ordered Mg0.75Zn0.25Se0.625S0.125Te0.25 (Fmm2) was studied in B1WC (remark: doubtful: it includes the strain energy of another functional's geometry), where its enthalpy of mixing ΔH_mix from the Pmm2 end members Mg3ZnSe3Te and Mg3ZnS3Te equals -0.665 meV per atom.